Simulation summary

RPBE run on Mo self-diffusion along the coincidence interface of Mo(110) with Ru(0001), domain matching at 15:16 surface unit cells, 24.7° twist, Ru carrying strains of 3% and 0.9% (remark: the same calculation in r2SCAN missed its lab check; an idealized interface; metastable, as the host can rebuild around the defect; may depend on the cell's width) finished: E_m(Mo_i) along [-111], self-interstitial = 1.49 eV, E_m(Mo_i) along [1-12], self-interstitial = 1.49 eV
DFT (r2SCAN) run on Mo self-diffusion along the Σ13 (510)[001] symmetric tilt grain boundary in bcc Mo (remark: this method missed its lab check; may depend on the cell's width) finished: E_m(Mo_i) along [1-50], self-interstitial = 2.36 eV